DFT results

| Formula | Space group | Case | Method | Remark | E_form vs. elemental bulk Si [eV] |
|---|---|---|---|---|---|
| MoSi₂ (moly disilicide) | I4/mmm, #139 | neutral Si vacancy (V_Si) | RPBE on r2SCAN geometries | not checked against measurements; may not be converged with the cell's size | 2.15 |